First-principles data

crystal; case; functional; remark; ¹¹⁵In NMR quadrupolar coupling parameter C_Q [MHz]
amorphous InGaZnO4; In atom (bonded to 5 O at 2.04 to 2.29 Å), defect-free, quenched sample 1; r2SCAN with semicore states; "such values missed their lab check, which had only other elements; a learned potential made the glass"; 304